Simulation summary

We ran r2SCAN on Mg10Ti4TaCO9N5 (space group P3m1) and found that its ratio of the second-largest to the largest principal plasma energy is 1, its solar-weighted absorptance of a planar surface is 56 %, its visible light transmission (VLT) at 200 nm film thickness is 7 %, its localised surface plasmon Q factor (−ε_1/ε_2) for 555 nm light is 0.00, its reflectance R at λ = 555 nm is 8 % and its ΔR between polarizations at 555 nm is 0 points.